Calculated properties

CoCuPdSn (No. 156) by MACE-MPA-0 (machine-learned potential) -> enthalpy of formation 0.19 eV per atom